Formula & Space group & System & Method & Result \\
\hline
Cr$_{2}$CuIO$_{6}$ & R3 & - & CHGNet 0.3.0 (machine-learned potential) & volume 11.5 Å³ per atom \\
CeInZn & P6$_{3}$/mmc & - & LDA (VWN) & density of states within about 0.2 eV of the Fermi level 2.631 states/eV per atom; spin polarisation near the Fermi level 57.57 %; largest spin moment on one atom 0.554 μB \\
C$_{2}$H$_{5}$N$_{3}$O$_{3}$ & Cc & at a pressure of 4 GPa & HSE06+D3(BJ) & calculated smallest direct gap 4.582 eV \\
C$_{13}$H$_{10}$N$_{4}$O$_{5}$ & C2 & at a pressure of 1 GPa & r²SCAN+D3(BJ)-ATM & calculated smallest direct gap 2.040 eV \\